Simulation summary

Si4GeC3 [Cm] was studied in PBEsol, where its DOS within ~0.4 eV of E_F equals 0.180 states/eV per atom, its highest phonon frequency at q = 0 for the cell used in the calculation equals 882.6 cm^-1 and its ΔH_mix relative to SiGe (C2/m) and SiC (C2/m) equals 99.86 meV atom⁻¹. Gd3HfO [P-4m2] was studied in LDA (VWN), where its DOS within ~0.4 eV of E_F equals 1.083 states/eV per atom and its maximum atom-resolved spin moment equals 6.963 Bohr magnetons. ZrNb5N6 [P-6m2] was studied in HLE17, where its DOS within ~0.4 eV of E_F equals 0.276 states/eV per atom. La2W4Pb3SiC2 [I4mm] was studied in r2SCAN, where its DOS within ~0.4 eV of E_F equals 0.525 states/eV per atom and its highest phonon frequency at q = 0 for the cell used in the calculation equals 661.4 cm^-1. Within PBEsol, ScInSe2 [Cm] is found to have a DOS within ~0.4 eV of E_F of 0.151 states/eV per atom. ordered Ba0.25Sr0.75Al2 [P3m1] (on the lattice of BaCa3Al8) was studied in HSE06, where its DOS within ~0.4 eV of E_F equals 0.395 states/eV per atom. Nb6C2ON3 [Cm] (+2.4% biaxial strain in the (001) plane, other dimensions held) was studied in PBEsol, where its DOS within ~0.4 eV of E_F equals 0.164 states/eV per atom, its strain energy per atom equals 26.86 meV atom⁻¹ and its mean in-plane stress σ_∥ (positive = tensile) equals 14.76 GPa. Within HSEsol, Ti6Mo2Cu3Ni [I4mm] is found to have a DOS within ~0.4 eV of E_F of 0.770 states/eV per atom. Within PBEsol, NbV3W2 [P3m1] is found to have a DOS within ~0.4 eV of E_F of 1.122 states/eV per atom, a Hill shear modulus of 54.69 GPa, a VRH-averaged elastic modulus E of 152.1 GPa, a highest phonon frequency at q = 0 for the cell used in the calculation of 287.4 cm^-1, a ΔH_mix relative to V2W (P-3m1) and Nb2W (P-3m1) of 31.15 meV atom⁻¹ and a Voigt-Reuss-Hill Poisson ratio ν_VRH of 0.391. Ba2SrLa3Ca6 [I4mm] (+1.5% biaxial strain in the (110) plane) was studied in r2SCAN, where its DOS within ~0.4 eV of E_F equals 1.431 states/eV per atom, its strain energy per atom equals 1.338 meV atom⁻¹ and its mean in-plane stress σ_∥ (positive = tensile) equals 0.319 GPa. Within SCAN, TaNb3B3C [Cm] is found to have a DOS within ~0.4 eV of E_F of 0.307 states/eV per atom. Ti3VCr2N6 [C2/m] was studied in r2SCAN, where its DOS within ~0.4 eV of E_F equals 0.425 states/eV per atom, its spin polarization around the Fermi energy equals 8.40 %, its highest phonon frequency at q = 0 for the cell used in the calculation equals 637.1 cm^-1 and its maximum atom-resolved spin moment equals 2.397 Bohr magnetons. Within HSE06+D3(BJ), ZrNb2ReS8 [P3m1] (-1.6% biaxial strain in the (0001) plane) is found to have a DOS within ~0.4 eV of E_F of 0.307 states/eV per atom and a maximum atom-resolved spin moment of 0.536 Bohr magnetons. Within HSE06, TaTiMo10 [P-1] is found to have a DOS within ~0.4 eV of E_F of 0.410 states/eV per atom. Within optB88-vdW, YTa3Al8 [R3m] is found to have a DOS within ~0.4 eV of E_F of 0.485 states/eV per atom. LuZr3Al8 [P3m1] was studied in HSE06, where its DOS within ~0.4 eV of E_F equals 0.312 states/eV per atom. Within r²SCAN+rVV10, PdNi2Zn3 [P4/mmm] is found to have a DOS within ~0.4 eV of E_F of 0.347 states/eV per atom. Within HSE06, Pt9CdIn2 [P-3m1] is found to have a DOS within ~0.4 eV of E_F of 0.594 states/eV per atom, a highest phonon frequency at q = 0 for the cell used in the calculation of 187.4 cm^-1 and a ΔH_mix relative to Pt3In (Pm-3m) and Pt3Cd (Pm-3m) of 0.133 meV atom⁻¹. Within HSE06, Ga6Sb3Se2S [C2/m] is found to have a DOS within ~0.4 eV of E_F of 0.309 states/eV per atom. Ti2Mo2Se5Te3 [P3m1] (+3% biaxial strain in the (0001) plane, other dimensions held) was studied in r²SCAN+rVV10, where its DOS within ~0.4 eV of E_F equals 0.323 states/eV per atom, its strain energy per atom equals 21.05 meV atom⁻¹ and its mean in-plane stress σ_∥ (positive = tensile) equals 4.636 GPa. Within PBEsol, RuPt2 [C2/m] is found to have a DOS within ~0.4 eV of E_F of 1.315 states/eV per atom. Zr2Pd [C2/m] was studied in MS-PBEl, where its DOS within ~0.4 eV of E_F equals 0.694 states/eV per atom. Hf2SnPtTe8 [P3m1] was studied in EV93, where its DOS within ~0.4 eV of E_F equals 0.284 states/eV per atom. Ga6N2P3As [P3m1] (+3% biaxial strain in the (0001) plane, other dimensions held) was studied in r²SCAN+rVV10+SOC, where its DOS within ~0.4 eV of E_F equals 0.049 states/eV per atom, its strain energy per atom equals 21.95 meV atom⁻¹ and its mean in-plane stress σ_∥ (positive = tensile) equals 6.296 GPa. Nb6IrRh [Pm-3] was studied in SCAN, where its DOS within ~0.4 eV of E_F equals 0.707 states/eV per atom. Within PBEsol+SOC, CoAlRuCu [I4/mmm] is found to have a DOS within ~0.4 eV of E_F of 0.969 states/eV per atom, a maximum atom-resolved spin moment of 1.287 Bohr magnetons and a maximum absolute local orbital moment of 0.064 Bohr magnetons. Within vdW-DF2, Mg2Zr3In3 [C222] is found to have a DOS within ~0.4 eV of E_F of 0.979 states/eV per atom. Within PBEsol, Hf2WPd [Cmmm] is found to have a DOS within ~0.4 eV of E_F of 0.685 states/eV per atom. NaCl-type ScP was studied in PBEsol, where its DOS within ~0.4 eV of E_F equals 0.142 states/eV per atom, its Hill shear modulus equals 66.40 GPa, its VRH-averaged elastic modulus E equals 164.4 GPa, its elastic stiffness coefficient c11 equals 239.9 GPa, its elastic stiffness coefficient c12 equals 36.87 GPa and its elastic stiffness coefficient c44 equals 49.66 GPa. AgAu2Cu9 [P-3m1] was studied in HSE06, where its DOS within ~0.4 eV of E_F equals 0.205 states/eV per atom. Within PBEsol, Sr2MgIn3 [Cm] is found to have a DOS within ~0.4 eV of E_F of 0.447 states/eV per atom, a Hill shear modulus of 23.76 GPa, a VRH-averaged elastic modulus E of 58.68 GPa, a Voigt-Reuss-Hill Poisson ratio ν_VRH of 0.235, a longitudinal acoustic velocity (polycrystalline average) of 3.639 km/s and a polycrystalline transverse sound velocity of 2.142 km/s. Within HSE06, HfIr2Pt [Cmmm] is found to have a DOS within ~0.4 eV of E_F of 0.316 states/eV per atom and a highest phonon frequency at q = 0 for the cell used in the calculation of 201.5 cm^-1.